At the vdW-DF2 level, a Ba2CN2I2(010) slab in C2/m (thickness t = 11.9 Å) (remark: doubtful: the cells may differ in a second way, such as a distortion that only some of them made, so their differences needn't come from the stated change) shows an ionization energy of 5.25 eV.

According to DFT (r2SCAN), a Zr4GeC2As(11-20) slab in P-6m2 (thickness t = 5.0 Å) has a density of states N(E) averaged over approximately E_F ± 0.2 eV of 0.393 states/eV per atom.

At the DFT (r2SCAN) level, a VMn2Zn(110) slab in P4/mmm (thickness t = 6.2 Å) (remark: doubtful) shows a specific surface energy of 1.78 J/m2.

According to TM, a thin (10-11)-oriented layer of Co2PtNi2 (approximately 9 Å thick, indexed in the ordered unit cell, with Pd on the outermost Co sites) has a density of states N(E) averaged over approximately E_F ± 0.2 eV of 1.168 states/eV per atom, a spin polarization ratio near the Fermi energy of -59.93 % and a maximum spin magnetic moment on a single atom of 1.910 μ_B.

According to HSEsol, a Ba3CuIn(110) slab in C2/m (thickness t = 8.4 Å) (remark: doubtful: it includes the strain energy of another functional's geometry) has a specific surface energy of 0.35 J/m2.

According to hybrid DFT (HSE06), a Nb2MnSi2(100) slab in P4/mbm (thickness t = 12.6 Å) (remark: not the ground state) has a density of states N(E) averaged over approximately E_F ± 0.2 eV of 0.310 states/eV per atom, a spin polarization ratio near the Fermi energy of 29.06 % and a maximum spin magnetic moment on a single atom of 4.194 μ_B.

At the DFT (r2SCAN) level, Bi substituting for Te (site 2 of 2) in CaIn2Te4 in Cccm (1 in 16) shows a computed widest band gap in the vicinity of the Fermi level of 0.501 eV and a computed HOMO-LUMO gap of 0.501 eV.

At the DFT-PBEsol level, a monoclinic Pt3Si(110) slab (thickness t = 9.1 Å) shows a density of states N(E) averaged over approximately E_F ± 0.2 eV of 0.653 states/eV per atom.

At the DFT (LDA) level, a neutral vacancy on the S sublattice (V_{S}) (site 2 of 6) in Pb5Sn3S8 in Pmm2 (32-atom supercell, referenced to the pure elements) shows a defect formation enthalpy ΔH_f of 2.52 eV.

At the r2SCAN+SOC level, a B-for-C substitution (B_{C}) (site 4 of 4) in Ta7NbC8 in P2/m (1 out of 16) (remark: doubtful: it includes the strain energy of another functional's geometry) shows a substitutional energy of 0.04 eV.

At the DFT (LDA) level, a 2D sheet of BiSbSe3 in Pmn2_1 (thickness 1 layer) (remark: doubtful) shows an orientationally averaged effective hole mass (harmonic average) of 0.465 m_0.

According to DFT (r2SCAN), K2NaCrH6 in Fm-3m has a cell length a of 8.093 Å, a mass per unit volume of 1.995 g/cm^3, an average nearest-neighbour interatomic distance of 2.029 Å and a closest atom–atom distance of 1.749 Å.

According to r2SCAN+SOC, a Bi-for-Nb substitution (Bi_{Nb}) (site 2 of 2) in monoclinic Nb6C5 in C2/m (1 out of 18) has a density of states N(E) averaged over approximately E_F ± 0.4 eV of 0.320 states/eV per atom.

At the WC level, a Sr4Ca3Zn2(010) slab in C2/m (thickness t = 6.3 Å) shows a computed VBM–CBM gap of 0.00 eV.

At the DFT (r2SCAN) level, a Se-for-Br substitution (Se_{Br}) in Sr3AsClBr2 in P4/mmm (1 out of 8) (remark: doubtful) shows a total spin magnetic moment of the cell of 0.460 μ_B and a maximum spin magnetic moment on a single atom of 0.042 μ_B.

According to BEEF-vdW, a neutral vacancy on the Zn sublattice (V_{Zn}) (site 1 of 3) in Mg2CdZn3S6 in Cm (calculated in a cell of 48 atoms) (remark: doubtful: the moment doesn't fit the electron count, so bands are partly filled on this k-mesh) has a total spin magnetic moment of the cell of 1.609 μ_B and a maximum spin magnetic moment on a single atom of 0.200 μ_B.